Formula	Case	Functional	Remark	Lowest-energy charge state over the entire Si0.75Ge0.25 bandgap [e]
interstitial oxygen near the SiO2-on-Si0.75Ge0.25(110) interface, Si0.75Ge0.25 strained to Si	9.2 Å into the Si0.75Ge0.25 from interface 2, bonded to 2 Si at charge 0	TASK	one site in one model; shallow levels aren't counted	0.00